DFT results

Calculations on NiAl (CsCl prototype), Σ3 (111)[1-10] symmetric tilt grain boundary, Si on Ni site (one solute atom per 0.57 nm²) with r²SCAN (remark: not checked against measurements) yield a segregation energy from a substitutional site in bulk NiAl (negative if bound) (most stable site) of -1.30 eV.